formula  case  method  remark  Bader charge of the O atom [e]
interstitial O in a stack of amorphous Al2O3 between W(110) electrodes with 6.2 more O per nm²  3.3 Å inside the electrode from interface 1, 8.8×10¹³ per cm²  hybrid DFT (HSE06)  one site in one model  -1.36
interstitial O atom in a TiN(001)/amorphous HfO$_{2}$/TiN(001) structure with 5.2 O/nm² added  depth in electrode 2.3 Å (from interface 1), sheet density 8.6×10¹³ cm⁻²  DFT-PBEsol  one site in one model; the defect moves or rebonds away from this site  -1.35
interstitial O in a stack of monoclinic HfO2(010) between Mo(110) electrodes  3.4 Å inside the electrode from interface 1, 9.4×10¹³ per cm²  hybrid DFT (HSE06)  one site in one model  -1.30
interstitial O in a stack of amorphous ZrO2 between TiN(001) electrodes  3.2 Å inside the electrode from interface 1, 8.6×10¹³ per cm²  hybrid DFT (HSE06)  one site in one model  -1.20